We ran MACE-MPA-0 (machine-learned potential) on the K<sub>2</sub>PdO<sub>2</sub> (010) surface [Immm, No. 71] (thickness t = 5.3 Å) and found that its surface energy γ is 0.3 J/m^2.
When the α-NaN<sub>3</sub> (100) surface (thickness t = 17.7 Å) is calculated with DFT (LDA) (remark: doubtful: it includes the strain energy of another functional's geometry), the surface energy γ is 0.3 J/m^2.